Computed values

Calculations on the ligand transfer F* + AlCl(CH3)2 → CH3* + AlFCl(CH3), which hands CH3 to the added Al atom (originally bonded to 5 F) on α-AlF3(01-12) with a single AlF3 ad-unit (periodic surface cell, 1.92 nm² in area) with transition-state theory on r²SCAN+rVV10 (remark: this method missed its lab check on barriers; a higher saddle may lie on the way; the barrier may be largely the molecule's release from another site; the products lie above the transition state) yield a log10 of the unimolecular rate constant in s⁻¹ at 150 °C, adsorbed state to transition state of -9.7, a log10 of the unimolecular rate constant in s⁻¹ at 250 °C, adsorbed state to transition state of -5.4 and a log10 of the unimolecular rate constant in s⁻¹ at 350 °C, adsorbed state to transition state of -2.4.
With RPBE + transition-state theory with a kT/h prefactor, we obtain for Si dangling bond back-bonded to two Si and one O near the Al2O3/Si(001) interface (0.6 Å into the Si from interface 1, the upper (001) face of Si against Al2O3, total charge 0, reaction: Si-H → H in one of that atom's back bonds) (remark: one path at one site in one model; the same calculation in HSE06 missed its lab check) a log₁₀ of the forward reaction rate (s⁻¹) including zero-point energy at 125 °C of -10.1 and a log₁₀ of the forward reaction rate (s⁻¹) including zero-point energy at 400 °C of -0.5.
Calculations on the acid dissociation [Fe(NO3)(H2O)5]²⁺ ⇌ [Fe(NO3)(OH)(H2O)4]⁺ + H⁺ in water (ligand, in any protonation state: nitrate) with PBE0-D3(BJ)/SMD//B3LYP-D4 with no outer waters and a literature proton hydration energy (remark: the same calculation in ωB97M-V/SMD missed its lab check; the method's mean absolute error on like measurements is 4.1 log units; a structure keeps a stray imaginary mode) yield a −log₁₀ K_a (T = 25 °C) of -3.9.
Calculations on the gas-phase dissociative ionization e⁻ + SiMe3(NMe2) → SiMe3⁺ + NMe2 + 2 e⁻ with r²SCAN-D4//ωB97X-D3(BJ) (remark: not checked against measurements) yield a thermochemical threshold at 0 K of 9.99 eV.
With CCSD(T)//ωB97X-D3(BJ), we obtain for the gas-phase dissociative ionization e⁻ + GeH(NH2) → Ge(NH2) + H⁺ + 2 e⁻ (remark: not checked against measurements) a thermochemical threshold at 0 K of 16.55 eV.
Calculations on diffusion of the Al vacancy along the Σ7 (321)[-111] symmetric tilt grain boundary in CsCl-type RuAl with PBEsol (remark: not checked against measurements; not relaxed in its magnetic state) yield an E_segr vs the same defect in bulk RuAl (<0 = bound) of -1.58 eV.
With HSE06//r²SCAN+rVV10, we obtain for the removal of one surface atom as SiCl(g) on Si0.5Ge0.5(100)-(2×1) with one H on each dimer atom, after exchanging 1.6 H per nm² for Cl (periodic surface cell, 1.23 nm² in area) (remark: not checked against measurements; an upper bound; one random arrangement of the alloy) an E_rem, lowest value among the sites found, any ligands sourced from the surface of 5.54 eV.
With r²SCAN+rVV10, we obtain for a vacuum-separated Hf0.5Zr0.5O2 (001) slab containing 6 cation planes and constructed from the non-centrosymmetric orthorhombic structure (space group Pca2_1) (polar along c, alternating Hf/Zr cation planes, 26 Å² surface cell with 1 H2O added per face, faces named after the polarization direction as cut) (remark: not checked against measurements; the film left that phase as it relaxed, and what it became depends on the search; sensitive to the arrangement of H; the k-mesh can miss a band edge) an ionisation energy E_I on the P+ side of 6.99 eV, an IP on the negative side of the polarization of 6.45 eV, a χ (P⁺ surface) of 2.50 eV, a χ (P⁻ surface) of 1.96 eV and a calculated band-gap energy (counting any surface states) of 4.49 eV.
With B2GP-PLYP-D3(BJ)//ωB97X-D3(BJ), we obtain for e + RhF(OH) → OH + RhF+ + 2e (dissociative ionization, gas phase) (remark: not checked against measurements) a thermochemical threshold at 0 K of 12.56 eV.
With HSE06 on r²SCAN geometries (VASP), we obtain for Bi on Sb's site at the antiphase boundary on (110) in GaSb (space group F-43m) (charge 0, relative to its site in the bulk) (remark: not checked against measurements) a relative energy of the site adjacent to 3 Ga and 1 Sb atoms at a distance of 1.2 Å from the middle of the fault of -0.068 eV and a site energy ΔE for 4-fold Ga coordination, 3.2 Å from the central plane of the planar defect of -0.003 eV.
With PBEsol, we obtain for magnesium at a substitutional site in Ge-I (q = -2) a d_Mg–Ge (4 nearest Ge) of 2.50 Å.
With collision-limit rate theory on CCSD(T)//ωB97X-D3(BJ), we obtain for the bimolecular gas-phase insertion step SiCl2 + ZrCl4 → Zr(SiCl3)Cl3 (remark: the same calculation in ωB97M-V missed its lab check on rates; no saddle was found, and the real rate may be far lower; may be far slower at low pressure; the bond is only partly broken in the product) a log10 k_∞ at 100 °C (upper limit, k_∞ in cm³ molecule⁻¹ s⁻¹) of -9.7, a log10 k_∞ at 200 °C (upper limit, k_∞ in cm³ molecule⁻¹ s⁻¹) of -10.2, a log10 k_∞ at 300 °C (upper limit, k_∞ in cm³ molecule⁻¹ s⁻¹) of -10.8 and a log10 k_∞ at 400 °C (upper limit, k_∞ in cm³ molecule⁻¹ s⁻¹) of -11.2.
With HSE06, we obtain for interstitial fluorine paired with a germanium-for-indium substitution in bixbyite In2O3 (charge +1, spin 1/2, on the In site with 6 O at a mean 2.18 Å, about C1 symmetry, nucleus: In with 1 F at 2.14 Å and 6 O at 2.14 to 2.29 Å, 2.29 Å from the atom with the most spin) (remark: a lower, rearranged state exists; the isotropic part lacks core polarization) a smallest-magnitude principal component of the indium-115 hyperfine interaction of -31.3 MHz, an intermediate-magnitude principal value of the ¹¹⁵In hyperfine tensor of -32.7 MHz and a principal ¹¹⁵In hyperfine coupling constant of largest magnitude of -34.7 MHz.
With r²SCAN with semicore states, we obtain for an O atom (bonded to 1 In, 1 Ga and 2 Zn at 1.83 to 2.17 Å) in InGaZnO4 (amorphous, low density, 5.24 g/cm³) (defect-free quenched configuration #2) (remark: such values missed their lab check; a learned potential made the glass; the sign means little, as η is near 1) a C_Q(¹⁷O) of 3.18 MHz.
Calculations on an O atom (bonded to 2 Ga at 1.79 to 1.81 Å) in amorphous InGaZnO_x (In/Ga/Zn molar ratio 1/2/1) (defect-free quenched configuration #4) with HSE06 on r²SCAN geometries (remark: such values missed their lab check; a learned potential made the glass) yield a C_Q(¹⁷O) of -6.31 MHz.
Calculations on an O atom (bonded to 2 Si at 1.62 to 1.64 Å with an angle of 130°; 5.7 Å into the amorphous SiO2 from the interface) in a stack of non-crystalline Y2O3 layer over a non-crystalline SiO2 underlayer with PBEsol ΔSCF on HSE06 geometries (remark: atoms' shifts narrowly missed their lab check; one small model of the interface; includes this model's interface dipole) yield an O 1s CLS vs. mean BE inside a-Y2O3 of 3.15 eV, an initial-state ΔBE(O 1s) vs. mean line in the a-Y2O3 interior of 1.43 eV and a final-state part of the O 1s CLS (vs. a-Y2O3 interior mean) of 1.72 eV.